{"compound": "Pd2ZrSb", "space_group": "P63/mmc, #194", "system": "Mössbauer hyperfine parameters of 121Sb", "method": "DFT (r2SCAN)", "Sb Mössbauer isomer shift with respect to InSb [mm/s]": 2.41, "quadrupole coupling eQV_zz at the Sb site [mm/s]": 0.19, "V_zz(Sb) [×10²¹ V/m²]": -0.44, "Sb quadrupolar asymmetry parameter η_Q": 0.00}
{"compound": "Rb2PuSbTe4", "space_group": "P2/m, #10", "system": "Mössbauer hyperfine parameters of 121Sb", "method": "r2SCAN+rVV10", "Sb Mössbauer isomer shift with respect to InSb [mm/s]": -7.19, "quadrupole coupling eQV_zz at the Sb site [mm/s]": 1.36, "V_zz(Sb) [×10²¹ V/m²]": -3.09, "Sb quadrupolar asymmetry parameter η_Q": 0.59}
{"compound": "RbLi2SbI6", "space_group": "R-3", "system": "121Sb Mössbauer spectrum", "method": "r2SCAN+rVV10", "Sb Mössbauer isomer shift with respect to InSb [mm/s]": -8.63, "quadrupole coupling eQV_zz at the Sb site [mm/s]": 0.20, "V_zz(Sb) [×10²¹ V/m²]": -0.46, "Sb quadrupolar asymmetry parameter η_Q": 0.00}
{"compound": "Ag4SbSe", "space_group": "P4/mmm, #123", "system": "Mössbauer hyperfine parameters of 121Sb", "method": "DFT (r2SCAN)", "Sb Mössbauer isomer shift with respect to InSb [mm/s]": 0.00, "quadrupole coupling eQV_zz at the Sb site [mm/s]": 3.65, "V_zz(Sb) [×10²¹ V/m²]": -8.33, "Sb quadrupolar asymmetry parameter η_Q": 0.00}
{"compound": "Ba2InBiSb", "space_group": "P21/m, #11", "system": "Mössbauer hyperfine parameters of 121Sb", "method": "r2SCAN+rVV10", "Sb Mössbauer isomer shift with respect to InSb [mm/s]": 0.84, "quadrupole coupling eQV_zz at the Sb site [mm/s]": -8.80, "V_zz(Sb) [×10²¹ V/m²]": 20.1, "Sb quadrupolar asymmetry parameter η_Q": 0.04}
{"compound": "Au4InSb", "space_group": "P2/c, #13", "system": "Mössbauer hyperfine parameters of 121Sb", "method": "DFT (r2SCAN)", "Sb Mössbauer isomer shift with respect to InSb [mm/s]": -2.34, "quadrupole coupling eQV_zz at the Sb site [mm/s]": -2.98, "V_zz(Sb) [×10²¹ V/m²]": 6.79, "Sb quadrupolar asymmetry parameter η_Q": 0.62}
{"compound": "La2Y2CSb2", "space_group": "I4/mmm, #139", "system": "Mössbauer hyperfine parameters of 121Sb", "method": "r2SCAN+rVV10", "Sb Mössbauer isomer shift with respect to InSb [mm/s]": 1.62, "quadrupole coupling eQV_zz at the Sb site [mm/s]": 0.97, "V_zz(Sb) [×10²¹ V/m²]": -2.20, "Sb quadrupolar asymmetry parameter η_Q": 0.00}
{"compound": "Hf6InSb2", "space_group": "P-62m, #189", "system": "Mössbauer hyperfine parameters of 121Sb", "method": "DFT (r2SCAN)", "Sb Mössbauer isomer shift with respect to InSb [mm/s]": 2.51, "quadrupole coupling eQV_zz at the Sb site [mm/s]": -1.74, "V_zz(Sb) [×10²¹ V/m²]": 3.97, "Sb quadrupolar asymmetry parameter η_Q": 0.00}